* F-terminated amorphous HfO₂ (6.7 F nm⁻²), reaction Ru(dmbd)(CO)3 → Ru(dmbd)(CO)2* + CO (Ru(dmbd)(CO)3 = tricarbonyl(2,3-dimethylbutadiene)ruthenium), 1.19 nm² slab cell, gas phase at 10 Pa: transition-state theory on HSE06-D3(BJ)//r²SCAN+rVV10 (remark: r2SCAN+rVV10 missed its lab check on sticking probabilities; one patch of a glass that a learned potential made; the slab has a lower form) activation energy for reaction out of the adsorbed state from the Arrhenius equation at 250 °C 1.37 eV, log10 of the forward rate constant from the adsorbed state (s⁻¹) at 250 °C 0.0, log10 of the reverse rate constant in s⁻¹ at 250 °C 8.8, log10 of the reaction probability at 250 °C -7.9
* Ru (0001), bare, reaction Hf(NMe2)4 → C8H23HfN4* + H* (by C-H scission; Hf(NMe2)4 = tetrakis(dimethylamido)hafnium) at a full inhibitor layer of diethyl disulfide (bound by Et2S2 → 2 C2H5S*; 2.5 per nm²), less one molecule per cell,, 1.57 nm² slab cell, gas phase at 10 Pa: transition-state theory on rev-vdW-DF2//r²SCAN+rVV10 (remark: not checked against measurements; an unconfirmed saddle; with estimated vibrations) activation energy for reaction out of the adsorbed state from the Arrhenius equation at 250 °C 0.57 eV, log10 of the forward rate constant from the adsorbed state (s⁻¹) at 250 °C 7.6, log10 of the reaction probability at 250 °C -6.9
* amorphous SiO2 with 4.1 OH per nm², reaction O-[C10H23Si]* + MoCl5 → O-MoCl4* + [C10H23Si]Cl at a full inhibitor layer of (dimethylamino)dimethyl(octyl)silane (bound by SiMe2(nOct)(NMe2) + H* → SiC10H23* + C2H7N; 2.8 per nm²), 1.45 nm² cell, gas at 10 Pa: transition-state theory on optB88-vdW//r²SCAN+rVV10 (remark: not checked against measurements; one patch of a glass that a learned potential made; the slab has a lower form; with estimated vibrations) activation energy for reaction out of the adsorbed state from the Arrhenius equation at 400 °C 2.71 eV, log10 of the forward rate constant from the adsorbed state (s⁻¹) at 400 °C -8.1, log10 of the reverse rate constant in s⁻¹ at 400 °C 5.7, log10 of the reaction probability at 400 °C -17.2
* Mo(110)-(2×1)-O (0.5 ML, threefold hollow sites), reaction Ru(tmm)(CO)3 → Ru(tmm)(CO)2* + CO* (Ru(tmm)(CO)3 = tricarbonyl(trimethylenemethane)ruthenium) at a full inhibitor layer of (dimethylamino)trimethylsilane (bound by SiMe3(NMe2) → SiC3H9* + C2H6N*; 1.1 per nm²), less one molecule per cell,, 1.82 nm² slab cell, gas phase at 10 Pa: transition-state theory on rev-vdW-DF2//r²SCAN+rVV10 (remark: not checked against measurements; with estimated vibrations) activation energy for reaction out of the adsorbed state from the Arrhenius equation at 250 °C 0.05 eV, log10 of the forward rate constant from the adsorbed state (s⁻¹) at 250 °C 11.9, log10 of the reverse rate constant in s⁻¹ at 250 °C 10.5, log10 of the forward rate per site in s⁻¹ at 250 °C, ignoring the reverse reaction 3.6
* Cu (100), bare, reaction [C4H9S]* + Hf(NMe2)4 → NMe2* + [C4H9S]Hf(NMe2)3* (Hf(NMe2)4 = tetrakis(dimethylamido)hafnium) at a full inhibitor layer of butanethiol (bound by BuSH → C4H9S* + ½ H2; 5.9 per nm²), 1.01 nm² slab cell, gas phase at 10 Pa: transition-state theory on optB88-vdW//r²SCAN+rVV10 (remark: not checked against measurements; a higher saddle may lie on the way; a surface atom is drawn up, over an unknown barrier; an inhibitor lifts off the surface, over an unknown barrier; from a constrained structure, not a true saddle; includes a rearrangement of the surface; the top may be a constrained point on the way into the layer; with estimated vibrations) activation energy for reaction out of the adsorbed state from the Arrhenius equation at 250 °C 2.37 eV, log10 of the forward rate constant from the adsorbed state (s⁻¹) at 250 °C -13.0, log10 of the forward rate per site in s⁻¹ at 250 °C, ignoring the reverse reaction -20.1
* W (110), bare, reaction [C7H5O2]* + MoCl5 → Cl* + [C7H5O2]MoCl4* at a full inhibitor layer of benzoic acid (bound by PhCOOH → C7H5O2* + ½ H2; 2.0 per nm²), 1.48 nm² slab cell, gas phase at 10 Pa: transition-state theory on rev-vdW-DF2//r²SCAN+rVV10 (remark: not checked against measurements; from a constrained structure, not a true saddle; with estimated vibrations) activation energy for reaction out of the adsorbed state from the Arrhenius equation at 400 °C 0.60 eV, log10 of the forward rate constant from the adsorbed state (s⁻¹) at 400 °C 8.7, log10 of the reverse rate constant in s⁻¹ at 400 °C 9.0, log10 of the forward rate per site in s⁻¹ at 400 °C, ignoring the reverse reaction 4.0
* distorted bare cubic TaN(100) surface, reaction Hf(NMe2)4 → C8H23HfN4* + H* (by C-H scission, on the surface's metal atoms; Hf(NMe2)4 = tetrakis(dimethylamido)hafnium) at a full inhibitor layer of aniline (bound by aniline → C6H6N* + ½ H2; 3.9 per nm²), less one molecule per cell,, 1.54 nm² slab cell, gas phase at 10 Pa: transition-state theory on r²SCAN+rVV10 (remark: not checked against measurements; from a constrained structure, not a true saddle; the ideal slab's distortion is peculiar to this cell; with estimated vibrations) activation energy for reaction out of the adsorbed state from the Arrhenius equation at 250 °C 1.06 eV, log10 A (s⁻¹), reaction from the adsorbed state, 250 °C 6.6, log10 of the forward rate constant from the adsorbed state (s⁻¹) at 250 °C -3.6
* Si₀.₅Ge₀.₅(100) with OH on each dimer's Si and H on its Ge, on alternate sides of the row, reaction O-[C3H9Si]* + MoCl5 → O-MoCl4* + [C3H9Si]Cl at a full inhibitor layer of (dimethylamino)trimethylsilane (bound by SiMe3(NMe2) + H* → SiC3H9* + C2H7N; 3.3 per nm²), 1.22 nm² slab cell, gas phase at 10 Pa: transition-state theory on HSE06-D3(BJ)//r²SCAN+rVV10 (remark: not checked against measurements; a higher saddle may lie on the way; an electron may have moved between the precursor and the surface; from a constrained structure, not a true saddle; its electronic state is in doubt; one random arrangement of the alloy; with estimated vibrations) activation energy for reaction out of the adsorbed state from the Arrhenius equation at 400 °C 3.69 eV, log10 of the forward rate constant from the adsorbed state (s⁻¹) at 400 °C -14.8
* amorphous WO₃ with 4.1 × 10¹⁴ OH/cm² (model of W native oxide), reaction Ru(tmm)(CO)3 → Ru(tmm)(CO)2* + CO (Ru(tmm)(CO)3 = tricarbonyl(trimethylenemethane)ruthenium) at a full inhibitor layer of 3-hexyne (bound by hexyne + H* → C6H11*; 2.7 per nm²), less one molecule per cell,, 1.46 nm² slab cell, gas phase at 10 Pa: transition-state theory on HSE06-D3(BJ)//r²SCAN+rVV10 (remark: not checked against measurements; from a constrained structure, not a true saddle; one patch of a glass that a learned potential made; with estimated vibrations) activation energy for reaction out of the adsorbed state from the Arrhenius equation at 250 °C 2.13 eV, log10 of the forward rate constant from the adsorbed state (s⁻¹) at 250 °C -7.5, log10 of the reverse rate constant in s⁻¹ at 250 °C 7.0, log10 of the reaction probability at 250 °C -19.0
* clean (100) surface of TiN, reaction W(CO)6 → W(CO)5* + CO* at a full inhibitor layer of aniline (bound by aniline → C6H6N* + ½ H2; 4.5 per nm²), 1.78 nm² slab cell, gas phase at 10 Pa: transition-state theory on rev-vdW-DF2//r²SCAN+rVV10 (remark: not checked against measurements; an unconfirmed saddle; its electronic state is in doubt; with estimated vibrations) activation energy for reaction out of the adsorbed state from the Arrhenius equation at 250 °C 2.35 eV, log10 of the forward rate constant from the adsorbed state (s⁻¹) at 250 °C -11.9, log10 of the forward rate per site in s⁻¹ at 250 °C, ignoring the reverse reaction -23.1
* model native oxide of Mo: a-MoO₃, 4.1 OH nm⁻², reaction C4H9S* + H2 → BuSH + H* at a full inhibitor layer of butanethiol (bound by BuSH + OH* → C4H9S* + H2O; 4.1 per nm²), 1.46 nm² slab cell, gas phase at 10 Pa: transition-state theory on r²SCAN+rVV10 (remark: this method missed its lab check on layers' densities and losses; a lower path may exist; one patch of a glass that a learned potential made) activation energy for reaction out of the adsorbed state from the Arrhenius equation at 250 °C 1.35 eV, log10 A (s⁻¹), reaction from the adsorbed state, 250 °C 10.5, log10 of the forward rate constant from the adsorbed state (s⁻¹) at 250 °C -2.6, log10 of the reverse rate constant in s⁻¹ at 250 °C 10.3, log10 of the reaction probability at 250 °C -15.6
* bare Ir(111), reaction HfCl4 → HfCl3* + Cl* at a full inhibitor layer of aniline (bound by aniline → aniline*; 1.3 per nm²), less one molecule per cell,, 1.59 nm² cell, gas at 10 Pa: transition-state theory on rev-vdW-DF2//r²SCAN+rVV10 (remark: not checked against measurements; with estimated vibrations) activation energy for reaction out of the adsorbed state from the Arrhenius equation at 250 °C 0.53 eV, log10 of the forward rate constant from the adsorbed state (s⁻¹) at 250 °C 8.0, log10 of the reverse rate constant in s⁻¹ at 250 °C 10.4, log10 of the forward rate per site in s⁻¹ at 250 °C, ignoring the reverse reaction 4.1